DFT results

With r²SCAN+rVV10, we obtain for MgRh$_2$O$_4$ (110)/InP (110) an ideal work of separation of 2.55 J m⁻², a minimum interfacial distance of 1.63 Å and an interface dipole potential of -0.383 eV.